First-principles data

With PBE+D3, we obtain for an isolated sheet of BiSb$_{3}$Se$_{2}$Te$_{4}$ in Cm (1 layer thick) a valence band maximum below the vacuum level of 4.96 eV.